Q: What does DFT-r2SCAN give for NaAu2Ga(101) surface (space group Pnma, #62)?
A: The surface energy σ is 0.6 J m⁻².

Q: What does DFT-r2SCAN give for ZnIn2SeS3(010) surface (space group P1, #1) (remark: may be polar)?
A: The surface energy σ is 0.5 J m⁻².

Q: What does r²SCAN+rVV10 give for NaNdBr4(11-1) surface (space group P-1, #2)?
A: The surface energy σ is 0.2 J m⁻².

Task: estimate the r²SCAN+rVV10 result for mercury dichloride(310) surface (space group Pnma, #62).
Answer: surface energy σ 0.2 J m⁻²

Task: estimate the DFT-r2SCAN result for Ho2Al2Ge3(100) surface (space group C2/m, #12).
Answer: surface energy σ 0.9 J m⁻²

Task: estimate the DFT-r2SCAN result for the (211) surface of Hf8Ni4N (space group Imma) (no spin).
Answer: surface energy σ 2.3 J m⁻²

Task: estimate the DFT-r2SCAN result for the (110) surface of HfMoO4 (space group Cmmm).
Answer: surface energy σ 1.4 J m⁻²

Task: estimate the r²SCAN+rVV10 result for the (113) surface of Ba3Bi5 (space group Fdd2).
Answer: surface energy σ 0.6 J m⁻²

Task: estimate the r²SCAN+rVV10 result for Sn2TeSe(010) surface (space group Pm, #6).
Answer: surface energy σ 0.4 J m⁻²

Q: What does DFT-r2SCAN give for VPd3(100) surface (space group Pm-3m, #221)?
A: The surface energy σ is 1.8 J m⁻².

Task: estimate the DFT-r2SCAN result for the (031) surface of Rb2Te2 (space group Pbam).
Answer: surface energy σ 0.2 J m⁻²

Q: What does r²SCAN+rVV10 give for CaCuAl4(110) surface (space group Cmcm, #63)?
A: The surface energy σ is 1.3 J m⁻².

Task: estimate the DFT-r2SCAN result for SrLaMgTaO6(100) surface (space group P21, #4).
Answer: surface energy σ 1.4 J m⁻²

Q: What does r²SCAN+rVV10 give for the (31-1) surface of Na2MgSnTe4 (space group C2)?
A: The surface energy σ is 0.4 J m⁻².

Q: What does DFT-PBEsol give for α2-Ti3Ga(0001) surface?
A: The surface energy σ is 2.1 J m⁻².

Task: estimate the r²SCAN+rVV10 result for the (11-1) surface of AlCl3 (space group C2/m).
Answer: surface energy σ 0.2 J m⁻²

Task: estimate the DFT-r2SCAN result for triiron silicide(101) surface (space group P4/mmm, #123).
Answer: surface energy σ 2.2 J m⁻²

Q: What does DFT-r2SCAN give for the (100) surface of K2AgAu (space group Amm2)?
A: The surface energy σ is 0.3 J m⁻².

Q: What does DFT-r2SCAN give for the (011) surface of Cu2SiS3 (space group P21/c)?
A: The surface energy σ is 0.4 J m⁻².

Task: estimate the r²SCAN+rVV10 result for Ca2VN3(10-1) surface (space group C2/c, #15).
Answer: surface energy σ 1.4 J m⁻²

Task: estimate the DFT-r2SCAN result for Ca2Co12P7(12-31) surface (space group P-6, #174).
Answer: surface energy σ 1.6 J m⁻²

Task: estimate the DFT-r2SCAN result for Mg3ZnGa3(113) surface (space group C2/m, #12).
Answer: surface energy σ 0.7 J m⁻²

Task: estimate the DFT-PBEsol result for Rh2TaGa(211) surface (space group Fm-3m, #225).
Answer: surface energy σ 1.8 J m⁻²

Q: What does r²SCAN+rVV10 give for Tl3In5Se8(210) surface (space group P422, #89) (remark: perhaps lowered by a distortion)?
A: The surface energy σ is 0.4 J m⁻².

Q: What does r²SCAN+rVV10 give for the (210) surface of Ag2CuTaTe4 (space group P-42m)?
A: The surface energy σ is 0.6 J m⁻².

Task: estimate the DFT-PBEsol result for Ta2NiAs(100) surface (space group P21/m, #11) (non-spin-polarized).
Answer: surface energy σ 2.0 J m⁻²

Q: What does DFT-r2SCAN give for CoRu3(20-21) surface (space group P63/mmc, #194)?
A: The surface energy σ is 2.9 J m⁻².

Q: What does DFT-r2SCAN give for KAuSn(001) surface (space group C2/m, #12)?
A: The surface energy σ is 0.2 J m⁻².

Q: What does DFT-r2SCAN give for the (20-1) surface of Fe5Pd7 (space group C2/m)?
A: The surface energy σ is 1.7 J m⁻².

Q: What does r²SCAN+rVV10 give for ErHSe(20-21) surface (space group P-6m2, #187)?
A: The surface energy σ is 1.4 J m⁻².

Task: estimate the DFT-r2SCAN result for the (140) surface of Ca2Pt8Si (space group Amm2).
Answer: surface energy σ 1.5 J m⁻²

Task: estimate the DFT-r2SCAN result for Ti4Ta2C5(10-1) surface (space group C2/m, #12).
Answer: surface energy σ 2.1 J m⁻²